{"compound": "trivanadium silicide (110) surface", "space_group": "P4_2/n", "method": "DFT (r2SCAN)", "E_surf [J/m2]": 2.2}
{"compound": "PdAu6 (10-14) surface", "space_group": "R-3m", "method": "DFT (r2SCAN)", "E_surf [J/m2]": 1.1}